DFT results

When randomly placed W atoms on Ru sites in Ru (P63/mmc) (12.0 per 100 lattice sites) is calculated with r²SCAN on PBEsol geometries, the approx. Ru share of PDOS(E<sub>F</sub>) is 90 % and the approx. W share of PDOS(E<sub>F</sub>) is 10 %.
When W<sub>72</sub>B<sub>18</sub>N<sub>10</sub> (amorphous) (prepared by the melt-quenching technique) is calculated with r²SCAN on PBEsol geometries (remark: a learned potential made the glass), the W share of the Fermi-level PDOS (approx.) is 96 %, the B share of the Fermi-level PDOS (approx.) is 2 % and the N share of the Fermi-level PDOS (approx.) is 2 %.
We ran r²SCAN on PBEsol geometries on W<sub>54</sub>N<sub>36</sub>O<sub>10</sub> (amorphous) (prepared by the melt-quenching technique) (remark: a learned potential made the glass) and found that its W share of the Fermi-level PDOS (approx.) is 90 %, its N share of the Fermi-level PDOS (approx.) is 8 % and its O share of the Fermi-level PDOS (approx.) is 2 %.
We ran r²SCAN on PBEsol geometries on randomly distributed substitutional S on Si sites in NiSi (#62) (3.1 defects per 100 lattice sites, i.e. 6% of the Si sublattice) and found that its approx. Ni share of PDOS(E<sub>F</sub>) is 80 %, its approx. Si share of PDOS(E<sub>F</sub>) is 17 % and its approx. S share of PDOS(E<sub>F</sub>) is 3 %.
When randomly distributed substitutional Cu on Zr sites in ZrN (#225) (12.0 defects per 100 lattice sites, i.e. 24% of the Zr sublattice) is calculated with r²SCAN on PBEsol geometries (remark: the lattice partly rebuilt itself on relaxing; not fully relaxed), the approx. Zr share of PDOS(E<sub>F</sub>) is 71 %, the approx. N share of PDOS(E<sub>F</sub>) is 19 % and the approx. Cu share of PDOS(E<sub>F</sub>) is 10 %.
We ran r²SCAN on PBEsol geometries on W<sub>72</sub>Si<sub>18</sub>C<sub>10</sub> (amorphous) (prepared by the melt-quenching technique) (remark: a learned potential made the glass) and found that its W share of the Fermi-level PDOS (approx.) is 97 %, its Si share of the Fermi-level PDOS (approx.) is 2 % and its C share of the Fermi-level PDOS (approx.) is 1 %.
We ran r²SCAN on PBEsol geometries on randomly placed W atoms on Ir sites in Ir (Fm-3m) (12.0 per 100 lattice sites) and found that its approx. Ir share of PDOS(E<sub>F</sub>) is 91 % and its approx. W share of PDOS(E<sub>F</sub>) is 9 %.
When randomly distributed substitutional Ru on W sites in W (#229) (concentration of 12.0 per 100 host sites) is calculated with r²SCAN on PBEsol geometries, the approx. W share of PDOS(E<sub>F</sub>) is 76 % and the approx. Ru share of PDOS(E<sub>F</sub>) is 24 %.
When randomly distributed substitutional Lu on Si sites in LuSi (#63) (6.2 defects per 100 lattice sites, i.e. 12% of the Si sublattice) is calculated with r²SCAN on PBEsol geometries (remark: many defects may have changed form on relaxing; a cell changed shape, which a film might not allow), the approx. Lu share of PDOS(E<sub>F</sub>) is 90 % and the approx. Si share of PDOS(E<sub>F</sub>) is 10 %.
We ran r²SCAN on PBEsol geometries on randomly distributed substitutional Zn on Ta sites in Ta (#229) (concentration of 6.0 per 100 host sites) and found that its approx. Ta share of PDOS(E<sub>F</sub>) is 99 % and its approx. Zn share of PDOS(E<sub>F</sub>) is 1 %.
When randomly distributed substitutional Ru on Mo sites in Mo (#229) (concentration of 3.0 per 100 host sites) is calculated with r²SCAN on PBEsol geometries, the approx. Mo share of PDOS(E<sub>F</sub>) is 92 % and the approx. Ru share of PDOS(E<sub>F</sub>) is 8 %.
When VSi<sub>2</sub> (amorphous) (MQ structure, ferromagnetic initial magnetization) is calculated with PBEsol (remark: not fully relaxed; a learned potential made the glass), the V share of the Fermi-level PDOS (approx.) is 87 % and the Si share of the Fermi-level PDOS (approx.) is 13 %.
When Ru<sub>54</sub>Si<sub>36</sub>N<sub>10</sub> (amorphous) (prepared by the melt-quenching technique) is calculated with r²SCAN on PBEsol geometries (remark: a learned potential made the glass), the Ru share of the Fermi-level PDOS (approx.) is 95 %, the Si share of the Fermi-level PDOS (approx.) is 3 % and the N share of the Fermi-level PDOS (approx.) is 2 %.
We ran r²SCAN on PBEsol geometries on randomly placed Ni atoms on Co sites in CoSi2 (Fm-3m) (25.1 per 100 lattice sites, or 75% of the Co sites) and found that its approx. Co share of PDOS(E<sub>F</sub>) is 18 %, its approx. Si share of PDOS(E<sub>F</sub>) is 33 % and its approx. Ni share of PDOS(E<sub>F</sub>) is 50 %.